First-principles data

| Formula | Symmetry | Case | Method | Remark | Result |
|---|---|---|---|---|---|
| O$_{3}$ adsorbed on GaN(0001), Cl-terminated at θ = 3/4 with respect to top Ga | - | 0.95 intact molecules per nm² | r2SCAN+rVV10 | not checked against measurements; distant slab atoms move, so it may depend on the cell's size; the slab has an unscreened polarization field; at best metastable, as a reacted form is lower in r2SCAN+rVV10 | adsorbate binding energy E$_{b}$ (more negative = stronger binding) -0.32 eV |
| ScF$_{3}$(100) surface at its five-coordinated site | - | ligand transfer F* + TiCl4 → Cl* + TiFCl3, which hands Cl to a top Sc atom (originally bonded to 5 F; already with 1 Cl in place of as many F), 1.62 nm² supercell | r2SCAN+rVV10 | other bonds change too; the saddle covers only part of the step | chlorine-scandium distance in the transition-state geometry, for the bond that forms 2.93 Å; titanium-fluorine distance in the transition-state geometry, for the bond that forms 2.02 Å; r(Ti-Cl) at the TS, bond broken 2.27 Å; r(F-Sc) at the TS, bond broken 1.98 Å; lower-bound estimate of the imaginary harmonic frequency at the transition state 53 cm-1 |
| wet-etch reaction in which aqueous H$_{3}$PO$_{4}$ cleaves the Si-O bond of SiF$_{3}$-OPO(OH)$_{2}$ (a molecular model of phosphosilicate glass) | - | 3 additional explicit water molecules, 1 M etchant, associative mechanism | PBE0-D3(BJ)/SMD//B3LYP-D4 | this method missed its lab check | free energy of the pre-reaction complex with respect to the isolated reactants at 25 °C -13.2 kJ mol⁻¹; G$_{rel}$ of the 1st TS (forming Si–O bond, 25 °C, zero at separated reactants) -3.7 kJ mol⁻¹; Gibbs free energy of the intermediate (adduct) relative to the separated reactants at 25 °C -32.5 kJ mol⁻¹; ΔG‡ of TS2 (Si–O scission with 2 H transfers, 25 °C) measured from the separated reactants -1.5 kJ mol⁻¹; relative free energy of the product complex (PC) at 25 °C, with the sum of the isolated reactants set to zero -27.9 kJ mol⁻¹ |
| adsorbed CH$_{3}$ on Me-amd-precovered (2.4 nm⁻²) Ru(10-15) | - | 1.69 nm² cell, Me-amd: N,N'-dimethylacetamidinate | r2SCAN+rVV10//rev-vdW-DF2 | the same calculation in rev-vdW-DF2 missed its lab check on clean surfaces | adsorption energy ΔE$_{ads}$ (exothermic negative) -2.01 eV |
| beta-Si$_{3}$N$_{4}$ | - | P incorporated on the Si sublattice adjacent to Ge incorporated on the Si sublattice, total spin moment of 0 μB in the -1 charge state and 1 μB in the -2 charge state, with a metastable structure in the -2 charge state | HISS + one-dimensional multiphonon theory with HSE06 coupling | it has rearranged away from the named sites; one charge is never the lowest (negative U); such values missed their lab check badly, and real capture can be far faster | electron-capture cross section of the -1 charge state at 300 K, direct multiphonon process 2e-19 cm² |
| a shorted capacitor of polar (Pca21) HfO2 (001) between W(110) electrodes | - | 8 cation planes thick, bcc W strained to fit the film, abrupt single-domain model, polarization counted from cubic fluorite, with 1 O added for each outermost cation at its top interface, polarized toward the top interface | RPBE on r2SCAN+rVV10 geometries | not checked against measurements; includes any change in the interface's reconstruction | O insertion energy at the stoichiometric interface (μ$_{O}$ from O$_{2}$ at 0 K, no correction applied) -3.21 eV per O added |
| supported Re_4 cluster on bare AlN(10-10) | - | minimum-energy configuration found, non-reacted with the surface | HSE06+D3(BJ)//r2SCAN+rVV10 | the same calculation in r2SCAN+rVV10 missed its lab check | energy gain per atom on clustering of isolated adatoms (positive if clustering is favorable) 2.03 eV; per-atom atomisation energy of the adsorbed cluster into gas-phase atoms, leaving the clean slab 4.62 eV; energy to split into supported clusters of 2 and 2 atoms 1.89 eV |
| the reaction Ru(C6H6)(chd)* → Ru(chd)* + C6H6* on Al-terminated RuAl(100) precovered with 1.2 chd per nm² | - | 1.61 nm² cell, chd: 1,3-cyclohexadiene | optB88-vdW//rev-vdW-DF2 | the same calculation in rev-vdW-DF2 missed its lab check on clean surfaces' barriers; DFT didn't follow the whole path; the clean surface's value is doubtful; it binds differently on the clean surface | E$_{TS}$(covered) − E$_{TS}$(clean), both relative to the gas phase -0.46 eV |
| the second intermediate in the aqueous cleavage of the Si-Sb bond of Si(OH)3-SbH2 (a cluster model of antimony-doped silicon) by F⁻ | - | 3 further explicit waters, etchant at 1 mol/L, associative path; at this point: with the bond broken and a new group on the center | ωB97M-V/SMD//B3LYP-D4 | - | net atomic charge of the silicon centre from intrinsic atomic orbitals 1.99 e; IAO charge on the leaving Sb -0.55 e; Wiberg index of the Si–F bond just formed 0.60 |
| amorphous SiO$_{2}$ surface with 4.1 fluorine atoms per square nanometer | - | etch step (*O)SiF3 + COF2(g) → *OCOF + SiF4(g) (COF2 breaking the last Si-O back bond; once the site has reacted with 2 HF), Si center with bond distances of 1.56, 1.57 and 1.57 Å to F and 1.60 Å to O before reaction, 1.60 Å bond cleaved, 1.45 nm² simulation cell | r2SCAN+rVV10 | one patch of a glass that a learned potential made; one site of one small amorphous model; the surface is metastable, as it has a lower form | Si-F distance at the transition state (a bond that the reaction forms) 1.83 Å; O-C distance at the transition state (a bond that the reaction forms) 1.75 Å; scissile F–C bond length in the transition structure 1.66 Å; scissile Si–O bond length in the transition structure 1.74 Å; TS imag. freq. (lower limit) 302 cm-1 |
| second transition state in the aqueous cleavage of the Si-O bond of Si(OH)3-OB(OH)3⁻ (a cluster model of borosilicate glass) by H2PO4⁻ | - | 3 further explicit waters, etchant at 1 mol/L, associative path; at this point: Si-O breaks | ωB97M-V/SMD//B3LYP-D4 | continuum solvation is poor at so high a charge | Wiberg bond index (WBI) for the Si-O bond to the departing group 0.21; net atomic charge of the silicon centre from intrinsic atomic orbitals 1.88 e; IAO charge on the leaving O -0.76 e |
| underdense amorphous InGaZnO$_{4}$ of density 5.24 g/cm³ | - | O atom (bonded to 2 Ga and 1 Zn; 3.43 Å from the defect) at an O vacancy (charge +2; the missing O was bonded to 1 In and 2 Ga; nearest metals Ga at 2.0 Å, In at 2.6 Å, Zn at 2.8 Å, Ga at 2.8 Å and Ga at 3.2 Å) | r²SCAN | such values missed their lab check; a learned potential made the glass; includes a lasting rearrangement of the glass | ¹⁷O quadrupole coupling constant (C_Q) 4.89 MHz; quadrupolar asymmetry parameter η$_{Q}$ 0.55 |
| reaction MoHCp(CO)3* → MoHCp(CO)2* + CO* on Mo(110) precovered with 11.4 H per nm² | - | supercell area of 1.75 nm² | harmonic transition-state theory on RPBE//rev-vdW-DF2 | the saddle has no imaginary mode on a rigid slab; DFT didn't follow the whole path; the saddle is mainly another motion than the bond's breaking; may be too fast, as any rise to the separated fragments isn't counted | log₁₀ of the reaction probability per gas-surface collision at 300 °C, without blocking by the layer 0.0 |
| Co(C$_{2}$H$_{6}$NO)(H$_{2}$O)$_{4}$²⁺ (aq) | - | octahedral, singlet, ligand bound by 1 alcohol O and 1 amine N; ligand, in any protonation state: ethanolamine | B3LYP-D4/C-PCM with no outer waters | - | highest vibrational wavenumber in the harmonic approximation 3788 cm-1 |
| amorphous gallium zinc oxide with an atomic Ga:Zn ratio of 1:1 | - | Ga atom (bonded to 4 O at 1.81 to 1.90 Å) (the higher in coupling of 2 such), pristine, quenched model 4 | r2SCAN with semicore states | such values missed their lab check; a learned potential made the glass | gallium-71 quadrupolar coupling C_Q 20.3 MHz |
| θ-Al2O3 | C2/m | Ga on Al's site next to a vacancy of Al, charge -2, spin 1/2, on the Al site with 4 O at a mean 1.77 Å and the Al site with 4 O at a mean 1.77 Å, about C1 symmetry, nucleus: Al with 6 O at 1.84 to 1.97 Å, part of the defect, 3.54 Å from the atom with the most spin | PBEsol on HSE06 geometries | - | aluminum-27 nuclear quadrupole coupling eQV_zz/h 5.58 MHz; spin density integrated over the atom's Voronoi cell 0.000 electrons |
| CdTe | - | Bi incorporated on the Te sublattice, using elemental reference phases for the atomic chemical potentials | rev-vdW-DF2 with HSE06 band edges | not checked against measurements | defect formation energy at mid-gap 1.82 eV; lowest-formation-energy charge state at midgap -1 e |
| (0001)-oriented wurtzite Al$_{0.67}$Sc$_{0.33}$N between short-circuited titanium-terminated TiN(111) electrodes | - | 8 cation planes thick, ordered alloy with zigzag chains of the rarer cation, rock-salt TiN strained to fit the film, abrupt single-domain model, with Nb in place of the metal of the electrode's first plane at its top interface | RPBE on r2SCAN+rVV10 geometries | not checked against measurements; the electrode is strained by up to 5.6%; such voltages were far off in lab checks, mostly with the wrong sign | V$_{built}$-in (top-electrode minus bottom-electrode electron barrier, zero electric displacement) -0.03 V |
| reaction of HCl with GeH$_{2}$(OH)–SeGeH$_{3}$ (model compound for GeSe) that cleaves the Ge–Se linkage in aqueous solution | - | alternative to the most favorable pathway found, direct with no intermediate adduct, 3 additional explicit H₂O, 1 M preformed etchant complex | ωB97M-V/SMD//B3LYP-D4 | this method missed its lab check; the vibrations don't confirm a saddle | Δ‡G at 25 °C (greatest increase from the reactants or any preceding local minimum) 57.5 kJ mol⁻¹ |
| O vacancy in the vicinity of the a-HfO$_{2}$/a-La$_{2}$O$_{3}$ interface | - | interface 2, depth 0.4 Å into a-HfO$_{2}$, CN(Hf) = 3, CN(La) = 1 | HSE06 | one site in one model; a metastable level; the glass itself may hold the carrier; not converged with the cell's size; a lower structure may be missing; this method missed its lab check; includes rebonding | charge transition level above the a-La$_{2}$O$_{3}$ VBM for +1 → +2, at the fixed geometry of the initial charge state 2.07 eV; E(q = +2, geometry of q = +1) − E(q = +2, relaxed geometry) 1.75 eV; offset ΔQ of the potential energy minima in the configuration coordinate diagram, +2/+1 9.8 amu^½ Å |
| c-BN | - | Si incorporated on the B sublattice adjacent to C incorporated on the B sublattice, charge +1, spin 1/2, about Cs symmetry, nucleus: B with 4 N at 1.55 to 1.60 Å, 2.57 Å from the atom with the most spin, mean of 2 alike | r2SCAN on HSE06 geometries | this charge is never the stable one; in a test radical the isotropic part was over 25% off the all-electron value | isotropic hyperfine parameter a for ¹¹B 5.99 MHz; A$_{dip}$(¹¹B) (A∥ = A$_{iso}$ + 2A_dip) 1.25 MHz |
| amorphous Si4O5N2 | - | reaction Si-N + HCl → Si-Cl + H-N of one molecule with one Si-N bond, at one 1.75 Å bond picked for a low transition state, with the attacked Si bonded to 2 O and 2 N, and the leaving N to 3 Si at angles of 115° and 129° to the bond | r2SCAN+rVV10 | not checked against measurements; a learned potential made the glass | pre-reactive complex energy relative to the separated reactants (free molecule and empty glass) -0.48 eV |
| monoclinic HfO2 | P21/c | Ca on Hf's site next to W on Hf's site, charge +1, spin 1/2, about C1 symmetry, nucleus: Hf with 7 O at 2.04 to 2.20 Å, 2.09 Å from the atom with the most spin | DD-PBE0 on HSE06 geometries | this charge is never the stable one; the isotropic part lacks core polarization | Hf-177 isotropic HFCC -21.2 MHz; dipolar ¹⁷⁷Hf hyperfine coupling constant T (A∥ = a$_{iso}$ + 2T) -0.77 MHz |
| Ni$_{3}$Si | Pm-3m, no. 221 | Ru incorporated on the Si sublattice | optB86b-vdW on r2SCAN geometries | not checked against measurements | dissolution energy of Ru with elemental bulk Ru and Si as reference states 3.13 eV |
| InAl$_{3}$As$_{4}$ | P-43m, no. 215 | Si incorporated on the In sublattice, alloy with an ordered atomic arrangement | r²SCAN | - | closest silicon–arsenic distance, charge state -1 2.41 Å; Δr(Si) from the lattice site, q = -1 1.36 Å |
| gaseous TiCl3(Me-amd) | - | name: trichloro(N,N'-dimethylacetamidinato)titanium | binary-encounter-Bethe (BEB) theory on G0W0 levels//ωB97X-D3(BJ) | not checked against measurements | total ionisation cross section σ$_{ion}$ for 70 eV electrons 29.2 Å²; total ionisation cross section σ$_{ion}$ for 100 eV electrons 28.3 Å²; total ionisation cross section σ$_{ion}$ for 200 eV electrons 22.3 Å²; total ionisation cross section σ$_{ion}$ for 500 eV electrons 13.0 Å²; total ionisation cross section σ$_{ion}$ for 1000 eV electrons 7.88 Å² |
| amorphous gallium zinc oxide with an atomic Ga:Zn ratio of 1:5 | - | Ga atom (bonded to 4 O; 3.69 Å from the defect) at an O vacancy (charge 0; the missing O was bonded to 1 Ga and 3 Zn; nearest metals Ga at 1.6 Å, Zn at 1.7 Å, Zn at 2.6 Å, Zn at 2.8 Å and Ga at 3.2 Å) | LAK on r2SCAN geometries | such values missed their lab check; a learned potential made the glass | gallium-71 quadrupolar coupling C_Q -12.6 MHz |
| Si–Si bond rupture in aqueous medium with OH⁻ as the etching species (silicon represented by the cluster SiH(SiH$_{3}$)$_{2}$–SiH$_{3}$) | - | no extra explicit H2O, [etchant] = 1 M, associative mechanism | ωB97M-V/SMD//B3LYP-D4 | this method missed its lab check; with so few waters the separated reactants lie too high, so the etchant seems too reactive | relative free energy of the product complex (PC) at 25 °C, with the sum of the isolated reactants set to zero -82.8 kJ mol⁻¹ |
| non-crystalline In–Ga–Zn oxide with [In]:[Ga]:[Zn] = 5:1:3 | - | In atom (with a share of the trapped electrons; neighbours O at 2.12, 2.18, 2.30 and 2.52 Å; nearest metal Zn at 3.11 Å; 3.77 Å from the defect) at interstitial H (charge -1; as a hydroxyl; nearest metals Zn at 2.5 Å, Zn at 2.8 Å, In at 2.8 Å, In at 2.8 Å and Zn at 2.8 Å) | HSE06 on r2SCAN geometries | such values missed their lab check, which had only other elements; a learned potential made the glass; it may ionize in a larger cell; metals trap two of the electrons, and in HSE06 such forms are almost never as stable as charge +1; includes a lasting rearrangement of the glass; the sign means little, as η is near 1 | C_Q (e²qQ/h) of ¹¹⁵In -198 MHz; quadrupolar asymmetry parameter η$_{Q}$ 0.87 |
| amorphous Al2O3 on β-Ga2O3(-201) | - | O atom (bonded to 3 Al at 1.80 to 1.88 Å; 2.7 Å from the defect's centre; 1.4 Å into the amorphous Al2O3 from the interface) at an O vacancy with added 2 F (charge 0; 0.9 Å into the amorphous Al2O3 from the interface) in a stack | HSE06 ΔSCF | atoms' shifts narrowly missed their lab check; one small model of the interface; the glass has partly ordered | O 1s core-level shift relative to the same atom in the defect-free structure -0.33 eV |
| RhAl | Pm-3m, no. 221 | Ti diffusion via vacancies, Al-site substitutional–vacancy pair, vacancy also on the Al site | r²SCAN | this method missed its lab check | activation energy of diffusion at a fixed vacancy concentration 2.75 eV |
| MgZnO$_{2}$:H (Pmc2₁, No. 26) with H substituting for 1.56% of the O (6.6×10²⁰ cm⁻³) | - | ordered alloy, periodic array of neutral dopants, site beside 2 Mg and 2 Zn, at the undoped r2SCAN lattice, site symmetry m, no spin-orbit coupling | LAK on r2SCAN geometries | not checked against measurements; another form is close in energy, and other methods may prefer it | impurity potential seen by electrons 0.78 eV from E$_{C}$ at a crystal momentum transfer of 0.56 Å⁻¹ (rms matrix element × V$_{cell}$) 130 eV Å³ |